DFT results

| compound | method | trap depth of the first electron [eV] | vertical excitation energy of the first trapped electron to the conduction band edge [eV] | effective correlation energy U_eff [eV] | BE [eV] |
|---|---|---|---|---|---|
| threefold vacancy beside Ta and Al in polar HfO2 at Δμ(O) = −4 eV | VASP (HSE06 single points, Freysoldt) | 2.45 | 3.62 | 0.529 | 0.706 |